DFT results

GGA-PBEsol predicts that LaLiSi in P63/mmc, No. 194 (remark: doubtful) has a DOS within ~0.2 eV of EF of 0.252 states/eV per atom. GGA-PBEsol predicts that hcp yttrium in P63/mmc, No. 194 has a DOS within ~0.2 eV of EF of 1.942 states/eV per atom, a VRH shear modulus G of 27.16 GPa, a Young's modulus (Voigt–Reuss–Hill average) of 67.17 GPa, a C11 of 77.02 GPa, a C12 of 24.37 GPa and a C13 of 23.71 GPa. In the lab, it shows a shear modulus of 25.6 GPa (hexagonal), a Young's modulus of 63.5 GPa (hexagonal), a C11 of 77.9 GPa (hexagonal, single crystal, 298 K, adiabatic), a C12 of 28.5 GPa (single crystal, 300 K) and a C13 of 21 GPa (hcp, single crystal, 300 K). GGA-PBEsol gives CaCu2Si2 in I4/mmm a DOS within ~0.2 eV of EF of 0.301 states/eV per atom, a Drude plasma energy ħω_p averaged over directions of 5.896 eV, an ab-plane unscreened plasma frequency of 5.512 eV, a free-carrier plasma energy in the c direction of 6.598 eV, a bulk resistivity × MFP, directional mean of 12.03 10⁻¹⁶ Ω m² and a ρ0λ within the basal plane of 13.78 10⁻¹⁶ Ω m². GGA-PBEsol predicts that rock-salt mercury(II) sulfide in Fm-3m, No. 225 has a DOS within ~0.2 eV of EF of 0.456 states/eV per atom, a Fermi velocity averaged over the Fermi surface of 5.736 10⁵ m/s and a total energy per atom referenced to the zinc-blende (B3) structure of 121.1 meV/atom.